Calculated properties

InSe₂ in C2/m, (001) facet by DFT-r2SCAN (remark: on (001), C next to In, H to In and Se) → r2SCAN CH₄(g) dissociative chemisorption barrier 2.631 eV, r2SCAN TS energy for CH₄ dissociation relative to the gas-phase molecule and clean surface 2.63 eV
InBiTe₂ in R3m by r2SCAN+rVV10 → bulk elastic modulus 27 GPa